| Crystal | Case | Theory | Remark | Result |
|---|---|---|---|---|
| gaseous YF3⁺ | doublet, cation of: yttrium trifluoride | ωB97X-D3(BJ) | - | harmonic wave number ν̃ of vibration 1 of 6 in order of increasing energy 90 cm⁻¹; harmonic wave number ν̃ of vibration 2 of 6 in order of increasing energy 104 cm⁻¹; harmonic wave number ν̃ of vibration 3 of 6 in order of increasing energy 301 cm⁻¹; harmonic wave number ν̃ of vibration 4 of 6 in order of increasing energy 362 cm⁻¹; harmonic wave number ν̃ of vibration 5 of 6 in order of increasing energy 549 cm⁻¹; harmonic wave number ν̃ of vibration 6 of 6 in order of increasing energy 685 cm⁻¹ |
| gaseous PH2(OSiMe3) | name: (trimethylsiloxy)phosphine | ωB97X-D3(BJ) | - | distance from the phosphorus centre to a ligand hydrogen atom 1.429 Å; interatomic distance d(P-O) 1.631 Å; angle H-P-H 92 °; H-P-O bond angle 101 ° |
| amorphous Ga2O3 (a-Ga2O3) | O atom (neighbours Ga at 1.84 Å (which has 5 O), Ga at 1.86 Å (4 O), Ga at 1.88 Å (5 O); 2.57 Å from the defect) at interstitial H (charge -1; as H on metal; nearest metals Ga at 1.6 Å, Ga at 2.8 Å, Ga at 2.9 Å, Ga at 3.0 Å and Ga at 3.2 Å) | r²SCAN ΔSCF | not checked against measurements; a learned potential made the glass; usually not the lowest form at this charge; without the cell's charged background, about 0.2 eV higher per unit of positive charge | ΔE_B(O 1s) with respect to the pristine-film O average -0.33 eV |
| a-InGaZnO4 (cooling rate 3 K/ps) | O atom (neighbours Ga at 1.81 Å (which has 4 O), Zn at 1.93 Å (4 O), Ga at 1.95 Å (4 O); 2.59 Å from the defect) at interstitial H (charge -1; as H on metal; nearest metals Ga at 1.6 Å, Zn at 2.0 Å, Zn at 2.4 Å, Ga at 3.1 Å and Zn at 3.1 Å) | LAK ΔSCF on r²SCAN geometries | not checked against measurements; a learned potential made the glass; usually not the lowest form at this charge; without the cell's charged background, about 0.2 eV higher per unit of positive charge | ΔE_B(O 1s) with respect to the pristine-film O average -0.30 eV |
| Sn interstitial in a-Ti42C17N41 | relaxed from the largest voids, site-averaged | r2SCAN | this method missed its lab check; a learned potential made the glass; some hops end in hardly any well; the glass settled further at some sites; single hops understate the barrier to diffusion | lowest single-hop migration barrier 1.54 eV; E_sol at the saddle point of the easiest hop, referenced to bulk Sn 2.82 eV |
| gaseous HfMeCl3 | name: trichloro(methyl)hafnium | r²SCAN-D4//ωB97X-D3(BJ) | not checked against measurements | IE_v 10.44 eV; adiabatic IE 9.60 eV; vertical electron affinity 0.21 eV; EA_adiab 0.76 eV; anion vertical electron detachment energy (VEDE) 1.92 eV |
| rubidium–iodine neutral-atom pair in isolation | lowest-energy electronic solution found | scalar-relativistic r²SCAN | - | energy difference ΔE between the second-lowest and lowest electronic configurations found at a separation of 1 Å 0.65 eV; energy difference ΔE between the second-lowest and lowest electronic configurations found at a separation of 1.1 Å 0.58 eV; energy difference ΔE between the second-lowest and lowest electronic configurations found at a separation of 1.2 Å 0.07 eV; energy difference ΔE between the second-lowest and lowest electronic configurations found at a separation of 1.3 Å 0.52 eV; energy difference ΔE between the second-lowest and lowest electronic configurations found at a separation of 1.4 Å 0.17 eV; energy difference ΔE between the second-lowest and lowest electronic configurations found at a separation of 1.5 Å 0.39 eV |
| hexafluoroacetylacetone (enol) adsorbed on α-quartz SiO2(0001) with 9.7 geminal silanols per nm² | molecularly adsorbed at 0.70 per nm² | r²SCAN+rVV10 | - | net Bader charge of the adsorbate -0.01 e; vacuum level shift ΔE_vac due to adsorption -0.26 eV |